First-principles data

Task: estimate the DD-RSH-CAM result for the Ir_Al defect in zinc-blende AlSb (remark: a charge may not be stable).
Answer: highest stable charge state 2 e

Task: estimate the r2SCAN result for the Pd_i defect in zircon-type HfSiO4 (remark: the spin is unsure; a lower state may be missing).
Answer: N_unpaired (q = +4) 0.0, N_unpaired (q = +3) 1, N_unpaired (q = +1) 1, N_unpaired (q = 0) 0.0, N_unpaired (q = -2) 0.0 and N_unpaired (q = -4) 0.0

Task: estimate the LAK on r2SCAN geometries result for an O atom (bonded to 1 Ga and 2 Zn; 3.14 Å from the defect) at interstitial H (charge +1; as a hydroxyl; nearest metals Ga at 2.4 Å, Ga at 2.6 Å, Ga at 2.8 Å, In at 3.1 Å and Zn at 3.1 Å) in a-In–Ga–Zn–O with cation ratio In:Ga:Zn = 2:1:1 (remark: such values missed their lab check; a learned potential made the glass).
Answer: ¹⁷O C_Q 4.84 MHz

Task: estimate the r2SCAN result for an O atom (of a hydroxyl; neighbours Zn at 2.03 Å (which has 3 O), In at 2.23 Å (6 O); H at 0.985 Å; 0.98 Å from the defect) at interstitial H (charge +1; as a hydroxyl; nearest metals Zn at 2.4 Å, In at 2.6 Å, Zn at 2.8 Å, Ga at 3.2 Å and Ga at 3.4 Å) in a-In–Ga–Zn–O with cation ratio In:Ga:Zn = 3:2:1 (remark: such values missed their lab check; a learned potential made the glass; the sign means little, as η is near 1).
Answer: ¹⁷O C_Q 5.24 MHz and electric field gradient asymmetry parameter 0.80